Calculated properties

The (0001) intrinsic stacking fault with ...ABABCACA... stacking in CdS (P6<sub>3</sub>mc) (ε<sub>zz</sub> = +3% (z ∥ plane normal), enthalpy at the corresponding fixed σ<sub>zz</sub>) was studied in LDA on r2SCAN geometries (remark: not checked against measurements), where its fault energy per unit area equals 3.6 mJ/m².